Simulation summary

Within r²SCAN, a (110)-oriented surface of BiZnCu (space group F-43m) (4.4 Å thick) is found to have a ⟨dNN⟩ of 2.526 Å, a film thickness (nucleus to nucleus) of 3.313 Å and a closest atom–atom distance of 2.409 Å.

Within GGA-PBEsol, a (11-20)-oriented surface of Co3Fe (space group R-3m) (6.2 Å thick) is found to have a ⟨dNN⟩ of 2.372 Å, a film thickness (nucleus to nucleus) of 5.017 Å and a closest atom–atom distance of 2.331 Å.

Within GGA-PBEsol, a (100) surface slab of AlAgO2 (thickness of about 11 Å, with substitution of the outermost Ag by Cu) is found to have a ⟨dNN⟩ of 1.834 Å, a distance between the outermost atomic planes of 8.686 Å and a minimum distance d_min from a substitution site to any atom in the rest of the slab of 1.831 Å.

Within GGA-PBEsol, the (010) surface of LaSb2 (space group P21/c) (10.9 Å film) is found to have a ⟨dNN⟩ of 2.965 Å, a film thickness (nucleus to nucleus) of 8.877 Å and a closest atom–atom distance of 2.791 Å.

A (010)-oriented surface of NbTa2P (space group Cmcm) (4.8 Å thick) was studied in r²SCAN, where its ⟨dNN⟩ equals 2.568 Å, its film thickness (nucleus to nucleus) equals 3.264 Å and its closest atom–atom distance equals 2.566 Å.

Within r²SCAN, the (110) surface of TiMo2Al (space group F-43m) (4.4 Å film) is found to have a ⟨dNN⟩ of 2.518 Å, a film thickness (nucleus to nucleus) of 2.754 Å and a closest atom–atom distance of 2.463 Å.

A (100)-oriented surface of SnScY (space group P4/nmm) (10.9 Å thick) was studied in r²SCAN, where its ⟨dNN⟩ equals 3.050 Å, its film thickness (nucleus to nucleus) equals 8.907 Å and its closest atom–atom distance equals 2.937 Å.

A (100)-oriented surface of Ga2ZnMgBa (space group I-4m2) (6.8 Å thick) was studied in r²SCAN, where its ⟨dNN⟩ equals 2.777 Å, its film thickness (nucleus to nucleus) equals 4.723 Å and its closest atom–atom distance equals 2.553 Å.

Within r²SCAN, a (100)-oriented surface of AgZrHf (space group P4/nmm) (7.7 Å thick) is found to have a ⟨dNN⟩ of 2.962 Å, a film thickness (nucleus to nucleus) of 6.104 Å and a closest atom–atom distance of 2.860 Å.

Within r2SCAN+D3(BJ), an ultrathin sheet of PtSnVSe6 (space group Cm) (2-layer slab) is found to have a ⟨dNN⟩ of 2.532 Å, a distance between the outermost atomic planes of 9.107 Å and an avg. interlayer spacing of 5.966 Å.

A (001)-oriented surface of NiNbAs (space group Pnma) (7.2 Å thick) was studied in r²SCAN, where its ⟨dNN⟩ equals 2.425 Å, its film thickness (nucleus to nucleus) equals 5.907 Å and its closest atom–atom distance equals 2.286 Å.

Within r²SCAN, the (100) surface of MoPt4 (space group I4/m) (12.4 Å film) is found to have a ⟨dNN⟩ of 2.681 Å, a film thickness (nucleus to nucleus) of 11.57 Å and a closest atom–atom distance of 2.633 Å.

Within GGA-PBEsol, a (001) surface slab of PtNi2F8 (≈8-Å-thick layer with the outermost F substituted by Cl, indices in the ordered crystal's lattice basis) is found to have a ⟨dNN⟩ of 2.039 Å, a distance between the outermost atomic planes of 9.239 Å and a minimum distance d_min from a substitution site to any atom in the rest of the slab of 2.207 Å.

Within r²SCAN, a (101)-oriented surface of Zn5Sc4Ca (space group P4/mmm) (13.2 Å thick) is found to have a ⟨dNN⟩ of 2.850 Å, a film thickness (nucleus to nucleus) of 12.59 Å and a closest atom–atom distance of 2.742 Å.

Within GGA-PBEsol, a (10-10)-oriented surface of NiMn5 (space group P-62m) (11.1 Å thick) (remark: doubtful) is found to have a ⟨dNN⟩ of 2.386 Å, a film thickness (nucleus to nucleus) of 10.15 Å and a closest atom–atom distance of 2.368 Å.

A (001)-oriented surface of CdCa2O3 (space group Immm) (20.0 Å thick) was studied in HSE06, where its ⟨dNN⟩ equals 2.326 Å, its film thickness (nucleus to nucleus) equals 18.23 Å and its closest atom–atom distance equals 2.240 Å.

Within GGA-PBEsol, the (100) surface of CrFe5Ni6 (space group C2/m) (12.1 Å film) (remark: doubtful) is found to have a ⟨dNN⟩ of 2.427 Å, a film thickness (nucleus to nucleus) of 10.06 Å and a closest atom–atom distance of 2.399 Å.

Within r2SCAN+D3(BJ), an ultrathin sheet of ordered In0.5Ga0.5S (space group P6_3mc) (2-layer slab) is found to have a ⟨dNN⟩ of 2.429 Å, a distance between the outermost atomic planes of 12.89 Å and an avg. interlayer spacing of 7.999 Å.

Within r2SCAN+rVV10, an ultrathin sheet of Mn2CdBr6 (space group P-31m) (2-layer slab) is found to have a ⟨dNN⟩ of 2.699 Å, a distance between the outermost atomic planes of 9.345 Å and an avg. interlayer spacing of 6.281 Å.

Within r²SCAN, a (110)-oriented surface of Y5P4S (space group I4/m) (12.5 Å thick) is found to have a ⟨dNN⟩ of 2.713 Å, a film thickness (nucleus to nucleus) of 11.46 Å and a closest atom–atom distance of 2.611 Å.

Within HSE06, the (100) surface of RbNa2TaSe4 (space group I-42m) (7.5 Å film) is found to have a ⟨dNN⟩ of 2.637 Å, a film thickness (nucleus to nucleus) of 6.840 Å and a closest atom–atom distance of 2.363 Å.

A (101) surface slab of MoSi2 (thickness of about 12 Å, with substitution of the outermost Si by Al) was studied in GGA-PBEsol, where its ⟨dNN⟩ equals 2.560 Å, its distance between the outermost atomic planes equals 10.87 Å and its minimum distance d_min from a substitution site to any atom in the rest of the slab equals 2.609 Å.

Within GGA-PBEsol, the (101) surface of Pr2BiO2 (space group I4/mmm) (3.8 Å film) is found to have a ⟨dNN⟩ of 2.400 Å, a film thickness (nucleus to nucleus) of 2.005 Å and a closest atom–atom distance of 2.202 Å.

Within r²SCAN, the (10-11) surface of La6NbO12 (space group R-3) (13.2 Å film) is found to have a ⟨dNN⟩ of 2.182 Å, a film thickness (nucleus to nucleus) of 12.42 Å and a closest atom–atom distance of 1.968 Å.